{"compound": "TaSbO5", "space_group": "No. 63", "method": "PET-OMat-S (machine-learned potential)", "compression modulus [GPa]": 102}
{"compound": "SrCa2Cu3O6", "space_group": "Cmmm", "method": "MACE-MPA-0 (machine-learned potential)", "compression modulus [GPa]": 122}
{"compound": "In3GaSb4", "space_group": "P-43m", "method": "PBEsol", "compression modulus [GPa]": 45}
{"compound": "rhombohedral graphite (carbon)", "space_group": "No. 166", "method": "GFN1-xTB (tight binding)", "compression modulus [GPa]": 181, "experiment": "C (diamond, Fd-3m): bulk modulus = 442 GPa (isothermal)"}